Calculated properties

Within DFT (PBEsol), the (100) surface of La2Si3N4O3 (P-421m) (7.8 Å film) is found to have a mean distance to the nearest neighbour of 1.754 Å, a distance between the film's outermost nuclei of 6.401 Å and a shortest distance between two atoms of 1.578 Å.
Within PBE+D4, CdZnS$_{2}$ (P3m1) is found to have a calculated widest gap near the Fermi level of 1.381 eV and a calculated gap between filled and empty levels of 1.381 eV.
Zr substituting for Ta in TaNbW2 (P2/m) (12.5% Zr) was studied in LAK, where its density of states within about 0.4 eV of the Fermi level equals 0.694 states/eV per atom.
Within TPSS, Sr$_{5}$Sb$_{2}$PO$_{12}$ (P$\bar{1}$) is found to have a density of states within about 0.4 eV of the Fermi level of 0.094 states/eV per atom.
Within DFT (PBEsol), a neutral single vacancy (VAu) in fcc gold (27-atom cell, from the pure elements) (remark: doubtful) is found to have a formation energy of 0.6 eV. In experiments on Au (Fm-3m), the vacancy formation energy is 0.94 eV (monovacancy formation enthalpy, quenching).
Within SevenNet-l3i5 (machine-learned potential), NbOSe (P63mc) (remark: doubtful: it includes the strain energy of another functional's geometry) is found to have a formation energy of -1.2 eV per atom.
A (100) film of CoNiSi4 (about 8 Å thick ({110} on the underlying cubic axes), with Ir for the outermost Co) was studied in DFT (PBEsol), where its work function equals 5.0 eV.
A neutral gold antisite on the scandium site (AuSc) in ScAuGe (P6$_{3}$mc) (36-atom cell) was studied in DFT (PBEsol), where its density of states within about 0.4 eV of the Fermi level equals 0.259 states/eV per atom.
Li$_{3}$MgAg$_{4}$ (Im$\bar{3}$m) was studied in DFT (PBE), where its formation energy equals -0.2 eV per atom.
Within PBE+D3(BJ), a sheet of Hf2ZrS6 (C2/m) (1 layer) is found to have an ionization energy of 6.3 eV.
The (0 0 1) surface of IrSi (iridium monosilicide) (P2$_{1}$3) (4.7 Å film) was studied in hybrid DFT (HSE06) (remark: doubtful: the step to a band edge, which was taken from another method's bands, may not hold here), where its calculated smallest direct gap equals 0.677 eV.
A neutral titanium antisite on the zirconium site (TiZr) in ZrTiN$_{2}$ (R$\bar{3}$m) (28-atom cell, from the pure elements) was studied in PET-OMat-S (machine-learned potential), where its formation energy equals 0.1 eV.
Within HSE06@PBE, the (11$\bar{2}$0) Cs$_{4}$CdAsP surface (R3m) (12.4 Å film) is found to have a calculated band gap of 1.0 eV.
Gallium on the aluminum site (GaAl) in Co$_{2}$AlSi$_{2}$ (P$\bar{3}$m1) (1 in 6) was studied in PW91, where its density of states within about 0.4 eV of the Fermi level equals 0.330 states/eV per atom.
Within B3LYP, the (1 1 0) zircon-type calcium chromate surface (5.2 Å film) (remark: doubtful) is found to have a calculated smallest direct gap of 4.292 eV.
MnFe$_{2}$ (P$\bar{3}$m1) was studied in SevenNet-l3i5 (machine-learned potential) (remark: without LO-TO splitting), where its highest zone-center phonon equals 244 cm⁻¹.